First-principles data

Li₂RbTlTeSe (Pm) ((4+4) SL) was studied in DFT (PBEsol), where its average distance between Te and its 4 nearest neighbours equals 2.802 Å and its average distance between Se and its 4 nearest neighbours equals 2.608 Å.